Relaxed structures from a DFT study of Ti substituting for Si at the coincidence interface of C54 TiSi2(001) with N-terminated TiN(111)

They can include metastable forms and reference structures, such as a clean host or a free molecule. Learned potentials proposed many of the starting structures, and made any amorphous part.

A periodic cell (N76Si80Ti97), relaxed in r2SCAN with the first 59 atoms held:
253
Lattice="11.873 4.1324 0 2.3153 12.3972 0 0.3063 0.0938 21.0042" pbc="T T T"
Ti 1.578 0.713 17.341
Ti 7.681 5.336 17.333
Ti 9.275 7.725 17.336
Ti 6.421 7.929 17.324
Ti 3.5 8.15 17.324
Ti 5.175 10.5 17.3
Ti 6.746 12.921 17.267
Ti 6.043 2.951 17.36
Ti 3.167 3.127 17.389
Ti 10.599 5.1 17.385
Ti 4.798 5.538 17.368
Ti 1.856 5.755 17.435
Ti 12.162 7.48 17.368
Ti 10.864 10.109 17.398
Ti 7.993 10.312 17.367
Ti 2.295 10.737 17.427
Ti 12.488 12.507 17.434
Ti 9.603 12.75 17.401
Ti 11.27 15.127 17.386
N 4.554 2.164 18.408
N 10.671 6.753 18.432
N 7.794 7.007 18.414
N 2.052 7.411 18.446
N 1.678 2.338 18.463
N 6.182 4.607 18.523
N 6.521 9.55 18.486
N 5.36 12.186 18.52
N 9.073 4.479 18.644
N 9.327 9.389 18.632
N 3.772 9.729 18.599
N 10.901 11.841 18.568
N 8.017 12.063 18.587
N 9.78 14.42 18.577
N 14.333 16.489 18.624
N 12.162 9.112 18.674
N 12.675 14.261 18.685
N 3.288 4.793 19.037
N 4.884 7.175 19.005
Ti 4.228 11.303 19.947
Si 6.691 12.444 19.869
Si 4.202 8.616 19.964
Ti 9.151 11.1 19.983
Si 9.044 5.598 20.117
Ti 6.818 7.095 20.14
Ti 11.35 15.359 20.13
Si 1.913 1.937 20.195
Ti 4.386 2.995 20.168
Si 6.701 4.378 20.225
Si 4.327 5.831 20.167
Ti 11.506 7.205 20.189
Si 9.211 8.439 20.199
Si 6.61 9.917 20.213
Si 9.079 14.273 20.209
Si 11.72 4.642 20.271
Ti 1.909 7.104 20.342
Si 11.635 9.757 20.302
Si 11.436 12.152 20.262
Si 13.279 13.705 20.264
Si 2.072 4.324 20.4
Ti 2.786 9.044 1.198
Ti 7.583 9.04 1.243
Si 7.552 11.794 1.21
Ti 5.234 13.234 1.167
Ti 9.974 4.928 1.291
Ti 5.224 4.968 1.299
Si 5.188 7.69 1.298
Si 9.973 10.414 1.345
Si 5.198 10.549 1.262
Si 2.752 11.756 1.272
Ti 9.928 13.177 1.272
Si 12.333 14.645 1.348
Si 0.548 2.241 1.409
Si 5.267 2.234 1.393
Si 7.548 3.523 1.369
Si 2.88 3.57 1.397
Si 2.922 6.312 1.368
Si 7.682 6.342 1.369
Si 9.939 7.634 1.392
Ti 12.391 9.072 1.46
Si 12.274 11.746 1.518
Si 7.657 10.461 3.344
Si 5.131 11.844 3.347
Ti 0.48 0.778 3.448
Si 2.896 2.183 3.445
Ti 5.218 9.089 3.39
Si 2.875 10.447 3.418
Ti 7.558 13.183 3.441
Si 5.165 3.539 3.503
Si 9.912 3.544 3.485
Ti 2.852 4.942 3.515
Ti 7.596 4.926 3.507
Si 10.007 6.328 3.497
Si 5.277 6.36 3.453
Si 12.345 7.632 3.526
Si 2.797 7.683 3.45
Si 7.596 7.657 3.465
Ti 10.006 9.046 3.506
Si 9.962 11.772 3.487
Ti 12.33 13.218 3.525
Si 9.952 14.585 3.493
Si 12.404 10.47 3.594
Ti 6.411 11.163 5.416
Si 6.462 8.436 5.533
Si 4.01 9.752 5.536
Si 4.056 12.525 5.536
Si 3.953 1.414 5.578
Si 8.806 4.228 5.636
Si 11.112 5.453 5.572
Si 6.341 5.583 5.632
Ti 4.083 7.064 5.609
Si 11.265 8.416 5.602
Si 1.803 8.465 5.636
Si 8.714 9.745 5.562
Si 8.78 12.519 5.583
Ti 13.502 15.221 5.598
Ti 1.644 2.83 5.667
Ti 6.362 2.862 5.688
Si 4.064 4.329 5.664
Si 1.678 5.536 5.687
Ti 8.805 6.986 5.693
Si 11.087 13.846 5.674
Ti 11.149 11.05 5.758
Si 10.902 6.857 7.542
Si 6.438 9.851 7.559
Ti 4.043 11.194 7.642
Si 4.496 2.896 7.712
Si 11.255 4.142 7.72
Ti 6.403 7.036 7.702
Ti 8.739 11.102 7.715
Si 13.009 11.241 7.66
Si 6.451 12.298 7.69
Si 8.685 5.478 7.839
Si 3.648 6.135 7.847
Si 8.599 8.559 7.822
Si 10.972 12.564 7.807
Si 8.739 13.779 7.806
Ti 11.087 15.241 7.819
Si 2.015 4.045 7.851
Si 6.53 4.405 7.869
Si 4.39 8.623 7.854
Si 10.956 9.535 7.927
Si 13.435 14.018 7.853
Si 2.213 1.439 7.985
Si 8.109 6.971 9.554
Si 3.276 9.741 9.561
Ti 1.956 5.831 9.834
Ti 10.466 5.132 9.92
Ti 12.172 7.483 9.873
Si 5.803 8.199 9.86
Si 3.897 12.282 9.925
Ti 12.603 12.642 9.897
Ti 6.084 2.941 9.998
Ti 3.187 3.069 9.972
Ti 4.972 5.548 9.973
Ti 9.601 12.733 9.959
Si 8.057 10.397 10.116
Si 10.831 10.139 10.168
Si 11.312 15.158 10.269
N 6.635 9.5 10.832
N 12.021 4.202 11.008
N 3.336 4.855 11.016
N 12.185 9.229 10.993
N 4.575 2.222 11.116
N 1.664 2.501 11.133
N 10.705 6.754 11.092
N 5.014 7.236 11.118
N 2 7.445 11.099
N 9.408 9.516 11.067
N 11.01 11.709 11.064
N 8.135 11.895 11.146
N 9.116 4.293 11.199
N 6.218 4.583 11.17
N 5.141 12.212 11.162
N 12.54 14.211 11.203
N 9.83 14.409 11.158
N 7.867 6.979 11.252
N 3.627 9.797 11.262
Ti 3.059 1.523 12.303
Ti 1.823 4.167 12.335
Ti 12.126 5.855 12.332
Ti 9.264 6.017 12.33
Ti 3.37 6.526 12.264
Ti 10.789 8.368 12.348
Ti 6.55 11.341 12.271
Ti 8.196 13.654 12.31
Ti 7.532 3.68 12.409
Ti 4.651 3.928 12.39
Ti 6.346 6.218 12.388
Ti 7.945 8.632 12.383
Ti 5.006 8.873 12.4
Ti 2.118 9.057 12.351
Ti 12.38 10.848 12.406
Ti 3.713 11.477 12.423
Ti 11.092 13.388 12.446
Ti 12.829 15.801 12.447
Ti 9.525 11.075 12.492
N 1.566 0.771 13.626
N 6.047 2.932 13.61
N 3.156 3.174 13.606
N 10.602 5.098 13.612
N 7.715 5.309 13.634
N 4.787 5.559 13.609
N 1.914 5.782 13.623
N 12.186 7.527 13.591
N 9.305 7.704 13.612
N 6.423 7.927 13.594
N 3.521 8.14 13.602
N 7.996 10.319 13.585
N 5.143 10.538 13.589
N 6.728 12.94 13.579
N 10.901 10.091 13.654
N 2.263 10.723 13.662
N 12.509 12.489 13.655
N 9.611 12.735 13.66
N 11.273 15.098 13.659
Ti 4.555 2.226 14.84
Ti 7.787 6.981 14.834
Ti 4.92 7.189 14.843
Ti 6.529 9.593 14.843
Ti 8.137 11.966 14.83
Ti 5.24 12.192 14.822
Ti 1.668 2.445 14.866
Ti 11.929 4.156 14.913
Ti 9.081 4.38 14.887
Ti 6.177 4.591 14.92
Ti 3.296 4.832 14.88
Ti 10.674 6.766 14.857
Ti 2.033 7.406 14.911
Ti 12.277 9.171 14.889
Ti 9.409 9.392 14.878
Ti 3.64 9.823 14.862
Ti 11.019 11.773 14.945
Ti 12.654 14.152 14.9
Ti 9.766 14.382 14.88
N 6.638 11.253 16.05
N 3.053 1.494 16.07
N 7.574 3.646 16.12
N 4.66 3.881 16.121
N 1.796 4.102 16.133
N 12.067 5.822 16.112
N 9.189 6.043 16.119
N 6.279 6.254 16.109
N 3.405 6.47 16.144
N 10.79 8.453 16.117
N 7.892 8.653 16.082
N 5.027 8.847 16.07
N 3.77 11.462 16.123
N 8.251 13.675 16.078
N 2.137 9.076 16.153
N 12.397 10.829 16.169
N 9.497 11.06 16.151
N 11.131 13.453 16.159
N 12.773 15.815 16.152

A periodic cell (N76Si79Ti98), relaxed in r2SCAN with the first 59 atoms held:
253
Lattice="11.873 4.1324 0 2.3153 12.3972 0 0.3063 0.0938 21.0042" pbc="T T T"
Ti 1.578 0.713 17.341
Ti 7.681 5.336 17.333
Ti 9.275 7.725 17.336
Ti 6.421 7.929 17.324
Ti 3.5 8.15 17.324
Ti 5.175 10.5 17.3
Ti 6.746 12.921 17.267
Ti 6.043 2.951 17.36
Ti 3.167 3.127 17.389
Ti 10.599 5.1 17.385
Ti 4.798 5.538 17.368
Ti 1.856 5.755 17.435
Ti 12.162 7.48 17.368
Ti 10.864 10.109 17.398
Ti 7.993 10.312 17.367
Ti 2.295 10.737 17.427
Ti 12.488 12.507 17.434
Ti 9.603 12.75 17.401
Ti 11.27 15.127 17.386
N 4.554 2.164 18.408
N 10.671 6.753 18.432
N 7.794 7.007 18.414
N 2.052 7.411 18.446
N 1.678 2.338 18.463
N 6.182 4.607 18.523
N 6.521 9.55 18.486
N 5.36 12.186 18.52
N 9.073 4.479 18.644
N 9.327 9.389 18.632
N 3.772 9.729 18.599
N 10.901 11.841 18.568
N 8.017 12.063 18.587
N 9.78 14.42 18.577
N 14.333 16.489 18.624
N 12.162 9.112 18.674
N 12.675 14.261 18.685
N 3.288 4.793 19.037
N 4.884 7.175 19.005
Ti 4.228 11.303 19.947
Si 6.691 12.444 19.869
Si 4.202 8.616 19.964
Ti 9.151 11.1 19.983
Si 9.044 5.598 20.117
Ti 6.818 7.095 20.14
Ti 11.35 15.359 20.13
Si 1.913 1.937 20.195
Ti 4.386 2.995 20.168
Si 6.701 4.378 20.225
Si 4.327 5.831 20.167
Ti 11.506 7.205 20.189
Si 9.211 8.439 20.199
Si 6.61 9.917 20.213
Si 9.079 14.273 20.209
Si 11.72 4.642 20.271
Ti 1.909 7.104 20.342
Si 11.635 9.757 20.302
Si 11.436 12.152 20.262
Si 13.279 13.705 20.264
Si 2.072 4.324 20.4
Ti 2.789 9.049 1.191
Ti 7.582 9.052 1.239
Si 7.549 11.806 1.214
Ti 5.235 13.234 1.185
Ti 9.976 4.926 1.283
Ti 5.224 4.97 1.297
Si 5.188 7.698 1.292
Si 9.969 10.426 1.339
Si 5.209 10.558 1.268
Si 2.756 11.756 1.273
Ti 9.93 13.181 1.26
Si 12.334 14.648 1.346
Si 5.269 2.234 1.395
Si 0.549 2.251 1.423
Si 7.546 3.525 1.363
Si 2.883 3.567 1.397
Si 2.921 6.315 1.364
Si 7.68 6.345 1.354
Si 9.95 7.639 1.379
Ti 12.393 9.07 1.461
Si 12.276 11.747 1.514
Ti 0.485 0.777 3.448
Si 5.276 6.373 3.443
Si 2.796 7.691 3.44
Si 7.583 7.673 3.429
Ti 5.204 9.095 3.391
Si 2.871 10.447 3.417
Si 7.622 10.48 3.356
Si 5.127 11.832 3.382
Si 2.9 2.189 3.466
Si 5.175 3.544 3.503
Si 9.925 3.548 3.478
Ti 2.863 4.946 3.504
Ti 7.592 4.931 3.493
Si 10.006 6.319 3.453
Ti 10.005 9.06 3.476
Si 9.953 11.786 3.47
Ti 7.559 13.186 3.453
Ti 12.329 13.218 3.518
Si 9.961 14.589 3.477
Si 12.362 7.655 3.552
Si 12.415 10.475 3.581
Si 6.446 8.418 5.515
Si 8.732 9.794 5.495
Ti 6.399 11.16 5.493
Si 8.8 4.209 5.617
Si 4.115 4.399 5.641
Si 6.339 5.573 5.633
Si 11.129 5.585 5.56
Ti 8.779 6.959 5.594
Ti 4.064 7.05 5.598
Si 1.781 8.437 5.634
Si 11.173 8.384 5.623
Si 3.987 9.755 5.554
Si 4.056 12.539 5.557
Si 8.792 12.529 5.59
Si 6.246 13.74 5.579
Ti 13.5 15.22 5.59
Ti 1.672 2.83 5.703
Ti 6.404 2.861 5.656
Si 1.691 5.561 5.67
Ti 11.17 11.099 5.717
Si 11.078 13.848 5.658
Si 4.274 2.793 7.494
Si 8.505 8.48 7.517
Si 6.333 9.749 7.543
Si 11.085 4.261 7.613
Ti 10.899 6.999 7.664
Ti 6.341 7.053 7.705
Ti 8.743 11.042 7.7
Ti 3.967 11.211 7.665
Si 13.003 11.292 7.706
Si 8.709 5.496 7.813
Si 3.556 6.083 7.835
Si 4.249 8.558 7.848
Si 10.948 12.573 7.801
Si 8.736 13.768 7.786
Ti 11.057 15.231 7.817
Si 1.591 4.036 7.923
Si 6.537 4.412 7.863
Si 11.167 9.58 7.865
Si 6.369 12.149 7.937
Si 13.408 14.041 7.884
Si 1.218 1.554 8.179
Si 8.152 7.038 9.517
Si 9.533 9.295 9.493
Si 3.24 9.753 9.565
Si 7.393 10.857 9.828
Ti 3.156 3.08 9.947
Ti 1.887 5.812 9.892
Si 5.786 8.201 9.851
Ti 6.058 2.937 9.968
Ti 10.552 5.106 9.953
Ti 4.945 5.549 9.959
Si 3.915 12.247 9.96
Ti 12.514 12.623 9.964
Ti 9.63 12.679 9.986
Ti 12.183 7.514 10.069
Si 11.3 15.175 10.266
N 6.546 9.559 10.787
N 3.328 4.847 11.009
N 4.559 2.222 11.093
N 12.03 4.183 11.057
N 6.204 4.582 11.146
N 5.002 7.241 11.116
N 1.978 7.451 11.104
N 12.319 9.176 11.135
N 11.008 11.83 11.14
N 8.087 11.911 11.096
N 9.808 14.416 11.132
N 1.701 2.48 11.202
N 9.121 4.299 11.209
N 10.725 6.73 11.161
N 7.862 6.98 11.217
N 9.438 9.361 11.215
N 5.146 12.214 11.191
N 12.535 14.228 11.205
N 3.598 9.797 11.264
Ti 3.08 1.51 12.308
Ti 9.257 6.027 12.333
Ti 3.365 6.522 12.263
Ti 12.33 10.83 12.314
Ti 6.574 11.315 12.341
Ti 8.191 13.663 12.307
Ti 7.517 3.688 12.395
Ti 4.655 3.925 12.383
Ti 1.874 4.154 12.388
Ti 12.138 5.839 12.402
Ti 6.345 6.223 12.37
Ti 10.836 8.419 12.354
Ti 7.934 8.647 12.356
Ti 4.985 8.873 12.395
Ti 2.096 9.051 12.365
Ti 9.549 11.042 12.356
Ti 3.72 11.465 12.45
Ti 11.081 13.439 12.476
Ti 12.825 15.803 12.461
N 6.048 2.933 13.607
N 3.18 3.159 13.635
N 10.598 5.103 13.628
N 7.707 5.316 13.627
N 4.786 5.56 13.603
N 1.909 5.791 13.622
N 12.203 7.519 13.63
N 9.3 7.708 13.602
N 6.413 7.927 13.584
N 3.51 8.139 13.605
N 10.898 10.1 13.637
N 8.008 10.317 13.571
N 5.138 10.527 13.608
N 12.492 12.489 13.646
N 9.6 12.713 13.629
N 6.739 12.937 13.598
N 1.578 0.762 13.651
N 2.256 10.721 13.672
N 11.268 15.115 13.669
Ti 4.563 2.228 14.843
Ti 7.769 6.981 14.839
Ti 4.92 7.192 14.834
Ti 6.515 9.585 14.846
Ti 8.144 11.96 14.826
Ti 5.243 12.189 14.835
Ti 1.68 2.443 14.884
Ti 11.928 4.154 14.926
Ti 9.074 4.377 14.877
Ti 6.177 4.592 14.912
Ti 3.309 4.832 14.895
Ti 10.669 6.766 14.877
Ti 2.027 7.403 14.915
Ti 12.285 9.17 14.896
Ti 9.395 9.39 14.855
Ti 3.634 9.82 14.87
Ti 11.014 11.77 14.928
Ti 12.65 14.158 14.917
Ti 9.765 14.386 14.884
N 3.062 1.49 16.08
N 7.572 3.648 16.122
N 4.665 3.88 16.125
N 1.8 4.105 16.137
N 12.068 5.824 16.117
N 9.184 6.046 16.118
N 6.272 6.252 16.111
N 3.403 6.472 16.146
N 10.784 8.458 16.112
N 7.891 8.652 16.079
N 5.023 8.842 16.074
N 9.498 11.056 16.145
N 6.644 11.249 16.051
N 3.77 11.46 16.129
N 8.257 13.668 16.079
N 2.134 9.076 16.154
N 12.394 10.831 16.167
N 11.127 13.449 16.156
N 12.769 15.82 16.157

A periodic cell (N76Si79Ti98), relaxed in r2SCAN with the first 59 atoms held:
253
Lattice="11.873 4.1324 0 2.3153 12.3972 0 0.3063 0.0938 21.0042" pbc="T T T"
Ti 1.578 0.713 17.341
Ti 7.681 5.336 17.333
Ti 9.275 7.725 17.336
Ti 6.421 7.929 17.324
Ti 3.5 8.15 17.324
Ti 5.175 10.5 17.3
Ti 6.746 12.921 17.267
Ti 6.043 2.951 17.36
Ti 3.167 3.127 17.389
Ti 10.599 5.1 17.385
Ti 4.798 5.538 17.368
Ti 1.856 5.755 17.435
Ti 12.162 7.48 17.368
Ti 10.864 10.109 17.398
Ti 7.993 10.312 17.367
Ti 2.295 10.737 17.427
Ti 12.488 12.507 17.434
Ti 9.603 12.75 17.401
Ti 11.27 15.127 17.386
N 4.554 2.164 18.408
N 10.671 6.753 18.432
N 7.794 7.007 18.414
N 2.052 7.411 18.446
N 1.678 2.338 18.463
N 6.182 4.607 18.523
N 6.521 9.55 18.486
N 5.36 12.186 18.52
N 9.073 4.479 18.644
N 9.327 9.389 18.632
N 3.772 9.729 18.599
N 10.901 11.841 18.568
N 8.017 12.063 18.587
N 9.78 14.42 18.577
N 14.333 16.489 18.624
N 12.162 9.112 18.674
N 12.675 14.261 18.685
N 3.288 4.793 19.037
N 4.884 7.175 19.005
Ti 4.228 11.303 19.947
Si 6.691 12.444 19.869
Si 4.202 8.616 19.964
Ti 9.151 11.1 19.983
Si 9.044 5.598 20.117
Ti 6.818 7.095 20.14
Ti 11.35 15.359 20.13
Si 1.913 1.937 20.195
Ti 4.386 2.995 20.168
Si 6.701 4.378 20.225
Si 4.327 5.831 20.167
Ti 11.506 7.205 20.189
Si 9.211 8.439 20.199
Si 6.61 9.917 20.213
Si 9.079 14.273 20.209
Si 11.72 4.642 20.271
Ti 1.909 7.104 20.342
Si 11.635 9.757 20.302
Si 11.436 12.152 20.262
Si 13.279 13.705 20.264
Si 2.072 4.324 20.4
Ti 2.775 9.039 1.187
Si 7.54 11.791 1.232
Ti 5.224 13.224 1.18
Ti 9.96 4.926 1.284
Ti 5.211 4.957 1.298
Si 5.179 7.686 1.289
Ti 7.571 9.04 1.253
Si 5.196 10.553 1.27
Si 2.747 11.761 1.273
Ti 9.922 13.171 1.269
Si 12.327 14.662 1.327
Si 0.544 2.238 1.421
Si 5.26 2.214 1.4
Si 7.532 3.519 1.362
Si 2.867 3.554 1.402
Si 2.907 6.287 1.355
Si 7.666 6.339 1.368
Si 9.927 7.628 1.391
Si 9.96 10.402 1.35
Ti 12.378 9.057 1.461
Si 12.262 11.722 1.495
Si 5.243 6.356 3.442
Si 2.773 7.675 3.401
Ti 5.19 9.086 3.385
Si 2.852 10.449 3.397
Si 7.61 10.461 3.384
Si 5.13 11.828 3.383
Ti 0.468 0.771 3.46
Si 2.875 2.167 3.458
Si 5.146 3.526 3.497
Si 9.876 3.541 3.474
Ti 2.818 4.936 3.514
Ti 7.568 4.92 3.501
Si 9.981 6.316 3.494
Si 7.561 7.648 3.463
Ti 9.959 9.036 3.508
Si 9.923 11.759 3.486
Ti 7.532 13.179 3.475
Ti 12.27 13.227 3.454
Si 9.924 14.589 3.48
Si 12.273 7.639 3.551
Si 12.356 10.467 3.576
Si 6.372 8.382 5.524
Si 1.745 8.553 5.459
Si 3.984 9.732 5.538
Ti 6.378 11.138 5.518
Si 3.912 1.431 5.64
Ti 1.6 2.796 5.641
Si 8.777 4.232 5.643
Si 1.53 5.433 5.641
Si 11.089 5.446 5.574
Si 6.288 5.546 5.599
Ti 3.954 6.993 5.58
Si 8.713 9.73 5.582
Si 4.032 12.496 5.563
Si 8.778 12.505 5.601
Si 11.079 13.842 5.633
Ti 13.477 15.241 5.574
Ti 6.348 2.836 5.688
Si 3.974 4.215 5.674
Ti 8.766 6.963 5.69
Si 11.163 8.453 5.676
Ti 11.144 11.064 5.736
Si 1.755 7.182 7.418
Si 11.008 6.83 7.527
Ti 6.239 6.987 7.648
Si 6.279 9.708 7.616
Si 11.226 4.107 7.731
Si 4.072 8.449 7.686
Si 8.39 8.462 7.732
Ti 3.984 11.15 7.685
Ti 8.709 11.059 7.724
Si 13.423 13.936 7.749
Si 4.604 2.863 7.764
Si 3.791 5.719 7.771
Si 11.028 12.582 7.763
Si 8.81 13.738 7.818
Ti 11.095 15.23 7.812
Si 2.284 1.495 7.903
Si 1.743 3.985 7.872
Si 6.575 4.384 7.852
Si 8.712 5.521 7.88
Si 6.388 12.172 7.868
Si 11.459 10.238 8.308
Si 9.608 9.386 9.509
Si 3.069 9.731 9.543
Si 7.777 6.912 9.577
Ti 1.883 5.789 9.826
Ti 10.483 5.112 9.942
Ti 5.333 8.632 9.857
Si 7.408 10.903 9.883
Si 3.904 12.287 9.925
Ti 12.583 12.536 9.879
Ti 6.103 2.921 10.002
Ti 3.183 3.091 9.955
Ti 4.99 5.621 10.005
Ti 12.114 7.572 9.96
Ti 9.699 12.649 9.992
Si 11.338 15.139 10.269
N 12.03 4.192 11.021
N 3.345 4.847 11.021
N 6.626 9.716 10.978
N 4.582 2.233 11.113
N 1.674 2.487 11.13
N 10.701 6.739 11.109
N 2.006 7.409 11.099
N 12.332 9.144 11.134
N 8.138 11.978 11.122
N 9.846 14.401 11.148
N 9.127 4.288 11.196
N 6.224 4.59 11.154
N 4.972 7.212 11.181
N 9.426 9.383 11.225
N 3.714 9.724 11.181
N 11.036 11.829 11.18
N 5.155 12.225 11.169
N 12.564 14.198 11.195
N 7.847 6.987 11.267
Ti 3.077 1.507 12.295
Ti 9.264 6.035 12.336
Ti 3.363 6.509 12.28
Ti 10.831 8.409 12.33
Ti 7.933 8.677 12.345
Ti 2.125 9.043 12.329
Ti 12.349 10.816 12.303
Ti 6.603 11.332 12.343
Ti 8.209 13.684 12.329
Ti 7.541 3.694 12.405
Ti 4.669 3.924 12.393
Ti 1.873 4.137 12.363
Ti 12.143 5.856 12.352
Ti 6.329 6.228 12.402
Ti 5.025 8.852 12.449
Ti 9.559 11.049 12.385
Ti 3.746 11.457 12.413
Ti 12.853 15.806 12.444
Ti 11.112 13.433 12.476
N 1.579 0.756 13.623
N 6.064 2.94 13.62
N 3.18 3.157 13.625
N 10.608 5.102 13.612
N 7.716 5.318 13.637
N 4.787 5.554 13.626
N 1.91 5.776 13.623
N 12.203 7.513 13.609
N 9.309 7.711 13.602
N 6.424 7.929 13.617
N 3.516 8.133 13.618
N 10.91 10.097 13.636
N 8.018 10.329 13.586
N 5.151 10.543 13.616
N 2.279 10.713 13.648
N 12.518 12.482 13.634
N 9.622 12.721 13.636
N 6.747 12.959 13.606
N 11.287 15.117 13.665
Ti 4.564 2.231 14.84
Ti 7.781 6.98 14.843
Ti 8.155 11.977 14.839
Ti 5.251 12.204 14.834
Ti 1.678 2.439 14.875
Ti 11.939 4.149 14.902
Ti 9.086 4.373 14.88
Ti 6.183 4.588 14.92
Ti 3.307 4.826 14.897
Ti 10.676 6.758 14.867
Ti 4.916 7.184 14.86
Ti 2.033 7.4 14.913
Ti 12.286 9.159 14.883
Ti 9.406 9.39 14.86
Ti 6.53 9.595 14.858
Ti 3.638 9.827 14.869
Ti 11.027 11.771 14.933
Ti 12.67 14.159 14.899
Ti 9.776 14.389 14.888
N 3.062 1.494 16.079
N 7.579 3.65 16.124
N 4.667 3.883 16.13
N 1.798 4.099 16.134
N 12.071 5.817 16.111
N 9.19 6.044 16.12
N 6.277 6.251 16.116
N 10.788 8.453 16.11
N 7.896 8.652 16.084
N 5.027 8.846 16.076
N 9.504 11.058 16.145
N 6.646 11.256 16.053
N 3.775 11.463 16.123
N 8.262 13.676 16.083
N 3.401 6.467 16.152
N 2.139 9.074 16.151
N 12.398 10.825 16.165
N 11.137 13.45 16.153
N 12.776 15.819 16.153
